Simulation summary

With r²SCAN+rVV10, we obtain for C19H16O3 (P-1, #2) a hole effective mass at 3° from [1−11] of 1.9 m₀ and a hole effective mass at 22° from the normal to the ac plane of 2.7 m₀.